Calculated properties

At the DFT (PBEsol) level, AgRbBi2S4 in C2 shows a volume of 28.8 Å3/atom. According to r2SCAN meta-GGA, AgPb2Br5 in C2/c (2 GPa) (remark: without LO-TO splitting) has a highest-frequency Γ mode without LO–TO splitting of 147 cm-1. According to LDA+SOC, BaSr2Sb2 in P-3m1 has a calculated direct band gap of 0.776 eV. At the DFT-LDA level, scheelite-type zirconium orthosilicate (15 GPa) shows a calculated bandgap energy of 4.34 eV. Measurements on ZrSiO4 (amorphous) at ambient pressure find a band gap of 6.0 eV.